Compound & Space group & System & Functional & Result \\
\hline
Ag2 I4 Te1 & I4/m & +1.6% biaxial strain in the (100) plane & r²SCAN+D3(BJ)-ATM & atomic volume 36.6 Å3/atom \\
FeAu3 & I4/mmm & - & PBEsol & atomic volume 15.9 Å3/atom \\
KMnF2Cl2 & P4/mmm & - & PET-OMat-S (machine-learned potential) & modulus of rigidity (Hill average) 19.80 GPa; E$_{VRH}$ 50.99 GPa; elastic stiffness coefficient c$_{11}$ 91.63 GPa; elastic stiffness coefficient c$_{12}$ 17.36 GPa; elastic stiffness coefficient c$_{13}$ 20.54 GPa; elastic stiffness coefficient c$_{33}$ 64.18 GPa \\
Al2 Co1 Ni1 & P4/mmm & on the lattice of CoNiZn2 & PBEsol & density of states N(E) averaged over approximately E$_F$ ± 0.2 eV 0.406 states/eV per atom; avg. Fermi velocity v$_F$ 5.174 10⁵ m/s \\